Computed values

[r²SCAN+U shifted to the HSE06 gap] Ba4Sn3VO12 (I4/mmm, No. 139): absorption threshold for vertical transitions at α = 1 μm⁻¹ = 4.22 eV, calculated excess of the optical onset over the energy gap = 1.37 eV, absorption threshold for vertical transitions at α = 10 μm⁻¹ = 4.38 eV, optical absorption coefficient for vertical transitions at a wavelength of 589 nm = 0.00 per μm, ideal solar cell efficiency for a 0.5 μm thick absorber with direct absorption only = 0.0 %
[r²SCAN shifted to the HSE06 gap] Li2SeO4·H2O (P21, No. 4): absorption threshold for vertical transitions at α = 1 μm⁻¹ = 7.02 eV, calculated excess of the optical onset over the energy gap = 0.58 eV, absorption threshold for vertical transitions at α = 10 μm⁻¹ = 7.40 eV, optical absorption coefficient for vertical transitions at a wavelength of 589 nm = 0.00 per μm, ideal solar cell efficiency for a 0.5 μm thick absorber with direct absorption only = 0.0 %
[r²SCAN+rVV10 shifted to the HSE06 gap] RbYSe2 (P63/mmc, No. 194): absorption threshold for vertical transitions at α = 1 μm⁻¹ = 3.62 eV, calculated excess of the optical onset over the energy gap = 0.80 eV, absorption threshold for vertical transitions at α = 10 μm⁻¹ = 3.68 eV, optical absorption coefficient for vertical transitions at a wavelength of 589 nm = 0.00 per μm, ideal solar cell efficiency for a 0.5 μm thick absorber with direct absorption only = 0.6 %
[r²SCAN+rVV10 shifted to the HSE06 gap] C6H13N3O11P2Zn2 (P-1, No. 2): absorption threshold for vertical transitions at α = 1 μm⁻¹ = 6.09 eV, calculated excess of the optical onset over the energy gap = 0.01 eV, absorption threshold for vertical transitions at α = 10 μm⁻¹ = 6.09 eV, optical absorption coefficient for vertical transitions at a wavelength of 589 nm = 0.00 per μm, ideal solar cell efficiency for a 0.5 μm thick absorber with direct absorption only = 0.0 %
[r²SCAN+rVV10 shifted to the HSE06 gap] HfBr2Cl6 (C2/c): absorption threshold for vertical transitions at α = 1 μm⁻¹ = 3.90 eV, calculated excess of the optical onset over the energy gap = 0.39 eV, absorption threshold for vertical transitions at α = 10 μm⁻¹ = 3.98 eV, optical absorption coefficient for vertical transitions at a wavelength of 589 nm = 0.00 per μm, ideal solar cell efficiency for a 0.5 μm thick absorber with direct absorption only = 0.4 %
[r²SCAN+rVV10 shifted to the HSE06 gap] C2H10CdCl4N2 (P21/c, No. 14): absorption threshold for vertical transitions at α = 1 μm⁻¹ = 5.36 eV, calculated excess of the optical onset over the energy gap = 0.62 eV, absorption threshold for vertical transitions at α = 10 μm⁻¹ = 5.68 eV, optical absorption coefficient for vertical transitions at a wavelength of 589 nm = 0.00 per μm, ideal solar cell efficiency for a 0.5 μm thick absorber with direct absorption only = 0.0 %
[r²SCAN shifted to the HSE06 gap] CaHfSiO5 (C2/c, No. 15): absorption threshold for vertical transitions at α = 1 μm⁻¹ = 6.90 eV, calculated excess of the optical onset over the energy gap = 0.19 eV, absorption threshold for vertical transitions at α = 10 μm⁻¹ = 7.29 eV, optical absorption coefficient for vertical transitions at a wavelength of 589 nm = 0.00 per μm, ideal solar cell efficiency for a 0.5 μm thick absorber with direct absorption only = 0.0 %
[r²SCAN+rVV10 shifted to the HSE06 gap] C17H15NO (P-1): absorption threshold for vertical transitions at α = 1 μm⁻¹ = 3.84 eV, calculated excess of the optical onset over the energy gap = 0.05 eV, absorption threshold for vertical transitions at α = 10 μm⁻¹ = 3.88 eV, optical absorption coefficient for vertical transitions at a wavelength of 589 nm = 0.00 per μm, ideal solar cell efficiency for a 0.5 μm thick absorber with direct absorption only = 0.2 %
[r²SCAN shifted to the HSE06 gap] Zr4O5N2 (P1, No. 1): absorption threshold for vertical transitions at α = 1 μm⁻¹ = 4.27 eV, calculated excess of the optical onset over the energy gap = 0.50 eV, absorption threshold for vertical transitions at α = 10 μm⁻¹ = 4.54 eV, optical absorption coefficient for vertical transitions at a wavelength of 589 nm = 0.00 per μm, ideal solar cell efficiency for a 0.5 μm thick absorber with direct absorption only = 0.0 %
[r²SCAN shifted to the HSE06 gap] orthorhombic SrZrO3 (Pnma, No. 62): absorption threshold for vertical transitions at α = 1 μm⁻¹ = 5.49 eV, calculated excess of the optical onset over the energy gap = 0.18 eV, absorption threshold for vertical transitions at α = 10 μm⁻¹ = 5.78 eV, optical absorption coefficient for vertical transitions at a wavelength of 589 nm = 0.00 per μm, ideal solar cell efficiency for a 0.5 μm thick absorber with direct absorption only = 0.0 %
[r²SCAN+rVV10 shifted to the HSE06 gap] Sr2GeS4 (P21/m, No. 11): absorption threshold for vertical transitions at α = 1 μm⁻¹ = 3.54 eV, calculated excess of the optical onset over the energy gap = 0.12 eV, absorption threshold for vertical transitions at α = 10 μm⁻¹ = 4.48 eV, optical absorption coefficient for vertical transitions at a wavelength of 589 nm = 0.00 per μm, ideal solar cell efficiency for a 0.5 μm thick absorber with direct absorption only = 1.0 %
[r²SCAN shifted to the HSE06 gap] RbCuC2 (P42/mmc, No. 131): absorption threshold for vertical transitions at α = 1 μm⁻¹ = 3.10 eV, calculated excess of the optical onset over the energy gap = 0.01 eV, absorption threshold for vertical transitions at α = 10 μm⁻¹ = 3.35 eV, optical absorption coefficient for vertical transitions at a wavelength of 589 nm = 0.00 per μm, ideal solar cell efficiency for a 0.5 μm thick absorber with direct absorption only = 3.4 %
[r²SCAN+rVV10 shifted to the HSE06 gap] Rb2Mg3Br8 (C2/m, No. 12): absorption threshold for vertical transitions at α = 1 μm⁻¹ = 5.23 eV, calculated excess of the optical onset over the energy gap = 0.10 eV, absorption threshold for vertical transitions at α = 10 μm⁻¹ = 6.38 eV, optical absorption coefficient for vertical transitions at a wavelength of 589 nm = 0.00 per μm, ideal solar cell efficiency for a 0.5 μm thick absorber with direct absorption only = 0.0 %
[r²SCAN+U shifted to the HSE06 gap] Na2Co(CO3)2 (P-1): absorption threshold for vertical transitions at α = 1 μm⁻¹ = 4.99 eV, calculated excess of the optical onset over the energy gap = 0.27 eV, absorption threshold for vertical transitions at α = 10 μm⁻¹ = 6.60 eV, optical absorption coefficient for vertical transitions at a wavelength of 589 nm = 0.00 per μm, ideal solar cell efficiency for a 0.5 μm thick absorber with direct absorption only = 0.0 %
[r²SCAN shifted to the HSE06 gap] Ac3PaP2N8 (P-3m1, No. 164): absorption threshold for vertical transitions at α = 1 μm⁻¹ = 3.29 eV, calculated excess of the optical onset over the energy gap = 0.26 eV, absorption threshold for vertical transitions at α = 10 μm⁻¹ = 3.72 eV, optical absorption coefficient for vertical transitions at a wavelength of 589 nm = 0.00 per μm, ideal solar cell efficiency for a 0.5 μm thick absorber with direct absorption only = 1.9 %
[r²SCAN+rVV10 shifted to the HSE06 gap] CuCr(NH3)4O4 (C2/c, No. 15): absorption threshold for vertical transitions at α = 1 μm⁻¹ = 3.42 eV, calculated excess of the optical onset over the energy gap = 0.05 eV, absorption threshold for vertical transitions at α = 10 μm⁻¹ = 3.54 eV, optical absorption coefficient for vertical transitions at a wavelength of 589 nm = 0.00 per μm, ideal solar cell efficiency for a 0.5 μm thick absorber with direct absorption only = 1.0 %
[r²SCAN+rVV10 shifted to the HSE06 gap] Cs2US2F2 (C2/m): absorption threshold for vertical transitions at α = 1 μm⁻¹ = 3.18 eV, calculated excess of the optical onset over the energy gap = 0.08 eV, absorption threshold for vertical transitions at α = 10 μm⁻¹ = 3.73 eV, optical absorption coefficient for vertical transitions at a wavelength of 589 nm = 0.00 per μm, ideal solar cell efficiency for a 0.5 μm thick absorber with direct absorption only = 2.3 %
[r²SCAN+rVV10 shifted to the HSE06 gap] C10H24Br3HgN (P-1, No. 2): absorption threshold for vertical transitions at α = 1 μm⁻¹ = 3.98 eV, calculated excess of the optical onset over the energy gap = 0.00 eV, absorption threshold for vertical transitions at α = 10 μm⁻¹ = 4.21 eV, optical absorption coefficient for vertical transitions at a wavelength of 589 nm = 0.00 per μm, ideal solar cell efficiency for a 0.5 μm thick absorber with direct absorption only = 0.0 %
[r²SCAN+rVV10 shifted to the HSE06 gap] C18H18OSi (P21, No. 4): absorption threshold for vertical transitions at α = 1 μm⁻¹ = 4.02 eV, calculated excess of the optical onset over the energy gap = 0.04 eV, absorption threshold for vertical transitions at α = 10 μm⁻¹ = 4.08 eV, optical absorption coefficient for vertical transitions at a wavelength of 589 nm = 0.00 per μm, ideal solar cell efficiency for a 0.5 μm thick absorber with direct absorption only = 0.0 %
[r²SCAN shifted to the HSE06 gap] gamma-Li3VO4: absorption threshold for vertical transitions at α = 1 μm⁻¹ = 5.64 eV, calculated excess of the optical onset over the energy gap = 0.00 eV, absorption threshold for vertical transitions at α = 10 μm⁻¹ = 5.69 eV, optical absorption coefficient for vertical transitions at a wavelength of 589 nm = 0.00 per μm, ideal solar cell efficiency for a 0.5 μm thick absorber with direct absorption only = 0.0 %
[r²SCAN+U shifted to the HSE06 gap] Li2UF5 (Pmmn, No. 59): absorption threshold for vertical transitions at α = 1 μm⁻¹ = 3.20 eV, calculated excess of the optical onset over the energy gap = 0.40 eV, absorption threshold for vertical transitions at α = 10 μm⁻¹ = 3.73 eV, optical absorption coefficient for vertical transitions at a wavelength of 589 nm = 0.00 per μm, ideal solar cell efficiency for a 0.5 μm thick absorber with direct absorption only = 3.2 %
[r²SCAN+rVV10 shifted to the HSE06 gap] CsPuGeS4 (P-1): absorption threshold for vertical transitions at α = 1 μm⁻¹ = 2.91 eV, calculated excess of the optical onset over the energy gap = 0.01 eV, absorption threshold for vertical transitions at α = 10 μm⁻¹ = 4.55 eV, optical absorption coefficient for vertical transitions at a wavelength of 589 nm = 0.00 per μm, ideal solar cell efficiency for a 0.5 μm thick absorber with direct absorption only = 5.4 %
[r²SCAN shifted to the HSE06 gap] KNaSnF6 (Pna21, No. 33): absorption threshold for vertical transitions at α = 1 μm⁻¹ = 8.11 eV, calculated excess of the optical onset over the energy gap = 0.23 eV, absorption threshold for vertical transitions at α = 10 μm⁻¹ = 8.53 eV, optical absorption coefficient for vertical transitions at a wavelength of 589 nm = 0.00 per μm, ideal solar cell efficiency for a 0.5 μm thick absorber with direct absorption only = 0.0 %
[r²SCAN+rVV10 shifted to the HSE06 gap] SrAt2 (P-3m1, No. 164): absorption threshold for vertical transitions at α = 1 μm⁻¹ = 3.90 eV, calculated excess of the optical onset over the energy gap = 0.18 eV, absorption threshold for vertical transitions at α = 10 μm⁻¹ = 4.77 eV, optical absorption coefficient for vertical transitions at a wavelength of 589 nm = 0.00 per μm, ideal solar cell efficiency for a 0.5 μm thick absorber with direct absorption only = 0.2 %
[r²SCAN shifted to the HSE06 gap+SOC] Na2U2O7 (C2/m, No. 12): absorption threshold for vertical transitions at α = 1 μm⁻¹ = 3.51 eV, calculated excess of the optical onset over the energy gap = 0.38 eV, absorption threshold for vertical transitions at α = 10 μm⁻¹ = 4.25 eV, optical absorption coefficient for vertical transitions at a wavelength of 589 nm = 0.00 per μm, ideal solar cell efficiency for a 0.5 μm thick absorber with direct absorption only = 1.2 %
[r²SCAN shifted to the HSE06 gap] CsSc(SO4)2 (P-3m1): absorption threshold for vertical transitions at α = 1 μm⁻¹ = 6.46 eV, calculated excess of the optical onset over the energy gap = 0.25 eV, absorption threshold for vertical transitions at α = 10 μm⁻¹ = 6.65 eV, optical absorption coefficient for vertical transitions at a wavelength of 589 nm = 0.00 per μm, ideal solar cell efficiency for a 0.5 μm thick absorber with direct absorption only = 0.0 %
[r²SCAN shifted to the HSE06 gap] HoVO4 (I41/amd) (remark: 4f levels left out): absorption threshold for vertical transitions at α = 1 μm⁻¹ = 4.84 eV, calculated excess of the optical onset over the energy gap = 0.36 eV, absorption threshold for vertical transitions at α = 10 μm⁻¹ = 5.24 eV, optical absorption coefficient for vertical transitions at a wavelength of 589 nm = 0.00 per μm, ideal solar cell efficiency for a 0.5 μm thick absorber with direct absorption only = 0.0 %
[r²SCAN+rVV10 shifted to the HSE06 gap] TlHoGeCl6 (P312) (remark: 4f levels left out): absorption threshold for vertical transitions at α = 1 μm⁻¹ = 4.79 eV, calculated excess of the optical onset over the energy gap = 0.22 eV, absorption threshold for vertical transitions at α = 10 μm⁻¹ = 4.83 eV, optical absorption coefficient for vertical transitions at a wavelength of 589 nm = 0.00 per μm, ideal solar cell efficiency for a 0.5 μm thick absorber with direct absorption only = 0.0 %
[r²SCAN+rVV10 shifted to the HSE06 gap] C12H36AlCl3O6S6 (R-3, No. 148): absorption threshold for vertical transitions at α = 1 μm⁻¹ = 5.63 eV, calculated excess of the optical onset over the energy gap = 0.17 eV, absorption threshold for vertical transitions at α = 10 μm⁻¹ = 6.51 eV, optical absorption coefficient for vertical transitions at a wavelength of 589 nm = 0.00 per μm, ideal solar cell efficiency for a 0.5 μm thick absorber with direct absorption only = 0.0 %
[r²SCAN+rVV10 shifted to the HSE06 gap] C15H15BrN2O3 (P-1): absorption threshold for vertical transitions at α = 1 μm⁻¹ = 3.99 eV, calculated excess of the optical onset over the energy gap = 0.08 eV, absorption threshold for vertical transitions at α = 10 μm⁻¹ = 4.09 eV, optical absorption coefficient for vertical transitions at a wavelength of 589 nm = 0.00 per μm, ideal solar cell efficiency for a 0.5 μm thick absorber with direct absorption only = 0.0 %
[r²SCAN+U shifted to the HSE06 gap] CrTi2V3(PO4)6 (P1, No. 1): absorption threshold for vertical transitions at α = 1 μm⁻¹ = 2.92 eV, calculated excess of the optical onset over the energy gap = 0.02 eV, absorption threshold for vertical transitions at α = 10 μm⁻¹ = 5.03 eV, optical absorption coefficient for vertical transitions at a wavelength of 589 nm = 0.00 per μm, ideal solar cell efficiency for a 0.5 μm thick absorber with direct absorption only = 3.9 %
[r²SCAN+rVV10 shifted to the HSE06 gap] Na3LiI4 (Cmmm, No. 65): absorption threshold for vertical transitions at α = 1 μm⁻¹ = 4.88 eV, calculated excess of the optical onset over the energy gap = 0.02 eV, absorption threshold for vertical transitions at α = 10 μm⁻¹ = 5.70 eV, optical absorption coefficient for vertical transitions at a wavelength of 589 nm = 0.00 per μm, ideal solar cell efficiency for a 0.5 μm thick absorber with direct absorption only = 0.0 %